{"compound": "Mo₃GaC₂", "space_group": "P6₃/mmc, no. 194", "system": "lattice parameters set to Nb₃GaC₂ values", "method": "AM05", "density of states N(E) averaged over approximately EF ± 0.4 eV [states/eV per atom]": 0.719}
{"compound": "HfIrSb", "space_group": "P4/nmm, no. 129", "method": "DFT-r2SCAN", "remark": "doubtful", "density of states N(E) averaged over approximately EF ± 0.4 eV [states/eV per atom]": 0.300}
{"compound": "IrCoNi₂Al₄", "space_group": "Pmmm, no. 47", "method": "DFT-r2SCAN", "remark": "doubtful: the cells may be in different spin or electronic states, so their differences needn't come from the stated change", "density of states N(E) averaged over approximately EF ± 0.4 eV [states/eV per atom]": 0.324, "total-energy difference E − E(ordered Pmm2) [meV/atom]": -13.54}
{"compound": "Mg₄La₄BiSb₃O₂", "space_group": "Amm2, no. 38", "method": "DFT (LDA)", "density of states N(E) averaged over approximately EF ± 0.4 eV [states/eV per atom]": 0.442}
{"compound": "WCr₁₀", "space_group": "C2/m, no. 12", "system": "(010)-plane biaxial strain: +1%", "method": "DFT-r2SCAN", "density of states N(E) averaged over approximately EF ± 0.4 eV [states/eV per atom]": 0.672, "strain energy [meV/atom]": 4.456, "mean biaxial stress (tension positive) [GPa]": 5.837}
{"compound": "Ca₃CoNb₂O₉", "space_group": "P3̄m1, no. 164", "method": "DFT-r2SCAN", "remark": "doubtful: the run may have ended in a false, metastable or unconverged electronic or spin state", "density of states N(E) averaged over approximately EF ± 0.4 eV [states/eV per atom]": 0.171, "spin polarisation of the electronic states near the Fermi level [%]": -99.93}
{"compound": "Zr₆Co₄AgAu", "space_group": "I4/mmm, no. 139", "system": "uniaxial strain ε = +0.5% along [001]", "method": "DFT-r2SCAN", "density of states N(E) averaged over approximately EF ± 0.4 eV [states/eV per atom]": 1.097, "strain energy [meV/atom]": 0.097, "uniaxial stress σ (positive in tension) [GPa]": 0.232}
{"compound": "InB₅PSb₅", "space_group": "P3m1, no. 156", "method": "AM05", "density of states N(E) averaged over approximately EF ± 0.4 eV [states/eV per atom]": 0.219}
{"compound": "FeRuAg₂O₈", "space_group": "I4̄, no. 82", "method": "N12", "density of states N(E) averaged over approximately EF ± 0.4 eV [states/eV per atom]": 0.341, "spin polarisation of the electronic states near the Fermi level [%]": 28.02, "maximum spin magnetic moment on a single atom [μB]": 0.853}
{"compound": "Mn₄P₃", "space_group": "C2/m, no. 12", "method": "r2SCAN+rVV10", "density of states N(E) averaged over approximately EF ± 0.4 eV [states/eV per atom]": 0.523, "spin polarisation of the electronic states near the Fermi level [%]": -18.16, "maximum spin magnetic moment on a single atom [μB]": 3.326}
{"compound": "MnFePt2Ni4", "space_group": "P-4m2", "method": "DFT-r2SCAN", "density of states N(E) averaged over approximately EF ± 0.4 eV [states/eV per atom]": 0.787, "spin polarisation of the electronic states near the Fermi level [%]": -59.25, "maximum spin magnetic moment on a single atom [μB]": 3.771}
{"compound": "Ta₃Nb₃W₄Mo₄", "space_group": "Amm2, no. 38", "system": "ordered, space group Amm2, 33% unlike pairs", "method": "DFT-PBEsol", "density of states N(E) averaged over approximately EF ± 0.4 eV [states/eV per atom]": 0.621, "total-energy difference E − E(ordered Cmmm) [meV/atom]": -0.986}